Simulation summary

formula	symmetry	case	functional	remark	result	experiment
TaRuCu	I4mm	-	PET-MAD-S 1.6 (machine-learned potential)	without LO-TO splitting	top optical phonon 225 cm⁻¹	-
Al₃InSc₄N₈	R3m, No. 160	-	DFT (PBEsol)	doubtful	static permittivity 38.5	-
ZnMgSe₂	Pmn2₁, No. 31	-	MS1	doubtful: it relaxed to a cell whose proportions differ from the given one's by over 8%	volume 25.7 Å³ per atom	-
SrBaFr₂F₆	Fm3̄m, No. 225	-	WC	-	mean electron mass 0.41 electron masses	-
NiV₅	Cmmm, No. 65	at p = 6 GPa	DFT (r2SCAN)	-	density of states within about 0.2 eV of the Fermi level 1.134 states/eV per atom	-
RbN3	R-3m	-	WC	-	volume 23.7 Å³ per atom	-
Pd5In	P4/mmm	-	DFT (r2SCAN)	-	volume 15.8 Å³ per atom	-
Sr2PdZn	R3m	-	DFT (PBEsol)	-	density of states within about 0.2 eV of the Fermi level 0.611 states/eV per atom; mean Fermi velocity 4.898 10⁵ m/s	-
Nb₄TiTaSi₄	P4/m, No. 83	ε_biax = +0.5% in the (001) plane	DFT (r2SCAN)	-	strain normal to the (001) plane -0.395 %	-
Sc₃MgC	Pm3̄m, No. 221	-	vdW-DF-cx	-	volume 19.3 Å³ per atom	-
zinc-blende AlAs	F-43m	+0.75% biaxial strain in the (110) plane	HISS	-	calculated smallest direct gap 3.192 eV	unstrained AlAs (cubic, F-43m): smallest direct gap 2.95 eV
KAsF₄	C2, No. 5	-	DFT (r2SCAN)	doubtful	hole mass (harmonic mean over directions) 6.527 m_e	-